First-principles data

orthorhombic W<sub>2</sub>B<sub>3</sub> (100) surface in No. 44, 7.6 Å film
functional: N12
electron work function: 4.83 eV

tetragonal Fe<sub>8</sub>Pt<sub>7</sub>Sb in No. 139, middle pair
functional: r2SCAN
DOS near E<sub>F</sub> (about ±0.4 eV): 0.525 states/eV per atom
spin polarization near E<sub>F</sub>: -51.35 %
cell spin magnetic moment: 53.55 μ_B
maximum local spin moment: 3.231 μ_B
pair interaction energy (negative = attractive): -0.085 eV

Pb2SeTe in P2/m, I substituting for Se (site 2 of 2), 1 in 6
functional: TPSS
calculated HOMO-LUMO energy gap ΔE<sub>HL</sub>: 0.000 eV

tetragonal Mn<sub>2</sub>AlSi in No. 139
functional: PBEsol
bulk modulus: 176 GPa

PtPd2Au in C2/m, (11-20) surface, 4.2 Å film
functional: HSE06
calculated bandgap: 0.00 eV

monoclinic NbIr (001) surface in No. 11, 4.9 Å film
functional: r2SCAN
electron work function: 4.29 eV

rhombohedral MgCdZn<sub>5</sub>O<sub>7</sub> in No. 160, neutral copper at an interstitial site (Cu<sub>i</sub>), 42-atom cell, from the pure elements
functional: PBEsol
E<sub>f</sub>: 2.14 eV

Cd2HgZn3Se6 in P3m1, neutral H interstitial, 36-atom cell
functional: r²SCAN+rVV10
remark: doubtful: the moment doesn't fit the electron count, so bands are partly filled on this k-mesh
calculated widest band gap in the vicinity of the Fermi level: 0.381 eV
calculated HOMO-LUMO energy gap ΔE<sub>HL</sub>: 0.000 eV

BaCa2Mg2Sn2 in R-3m, (10-11) surface, 8.7 Å film
functional: MACE-MPA-0 (machine-learned potential)
γ<sub>surf</sub>: 0.61 J/m^2

monoclinic PtPdTe<sub>4</sub> (110) surface in No. 12, 7.9 Å film
functional: r2SCAN
electron work function: 4.80 eV

tetragonal LiCd<sub>2</sub>GaSe<sub>4</sub> in No. 121
functional: r²SCAN-L
formation energy from the elements: -0.86 eV per atom

tetragonal Y<sub>4</sub>AgIn in No. 123
functional: r2SCAN
length of lattice vector a: 3.585 Å
unit-cell parameter c: 13.17 Å